Q: What does harmonic transition-state theory on rev-vdW-DF2 give for the reaction Ru(tmm)(CO)3* → Ru(CO)3* + tmm* on Ru(0001) precovered with 7.5 CO per nm² (1.59 nm² cell, tmm: trimethylenemethane) (remark: this method missed its lab check on clean surfaces' barriers; a lower path may have been missed; only an estimate, as no saddle converged; may be too fast, as any rise to the separated fragments isn't counted)?
A: The log10 of the forward rate constant in s⁻¹ (200 °C) is 0.9, the log10 of the forward rate constant in s⁻¹ (300 °C) is 3.0, the log10 of the forward rate constant in s⁻¹ (400 °C) is 4.5 and the log10 of the reaction probability per collision from the gas (300 °C, if the layer doesn't block it) is 0.0.

Q: What does harmonic transition-state theory on rev-vdW-DF2 give for the dissociation HCHO* → CH2* + O* on the Mo(110) surface precovered with 1.1 toluene molecules per nm² (lateral cell area: 1.75 nm²) (remark: this method missed its lab check on clean surfaces' barriers)?
A: The log10 of the forward rate constant in s⁻¹ (200 °C) is 9.3, the log10 of the forward rate constant in s⁻¹ (300 °C) is 10.0, the log10 of the forward rate constant in s⁻¹ (400 °C) is 10.5 and the log10 of the backward rate constant in s⁻¹ (300 °C, per site at unit coverages) is -4.5.